RPBE on r²SCAN geometries predicts that Mo on Ru's site at the I2 stacking fault on (0001) in Ru [P63/mmc] (remark: not checked against measurements) has a segregation energy (on the site nearest the fault plane, negative if bound) of -0.037 eV.

r²SCAN (VASP) gives Cd on Ga's site at the extrinsic stacking fault on (111) in GaAs [F-43m] (charge -1) (remark: not checked against measurements; uncertain by about 0.005 eV from the potential step across the fault) a segregation energy (on the site nearest the fault plane, negative if bound, from the side of the polar fault on which the guest's energy is lower) of 0.000 eV and a segregation energy (on the lowest site near the fault, negative if bound, from the side of the polar fault on which the guest's energy is lower) of -0.025 eV.

PBEsol on r²SCAN geometries gives O substituting for Te at the (111) coherent twin boundary in cubic zinc telluride [F4̄3m] (ortho-twin, in the 0 charge state) (remark: not checked against measurements) a segregation energy (on the site nearest the fault plane, negative if bound) of -0.017 eV.

HSE06 on r²SCAN geometries (VASP) gives Ge on Si's site at the double Shockley stacking fault (6,2) on (0001) in SiC [P63mc] (4H polytype, Zhdanov numbers counted towards the Si face, charge 0) (remark: not checked against measurements) a segregation energy (on the site nearest the fault plane, negative if bound, from the bulk's hexagonal site) of 0.018 eV.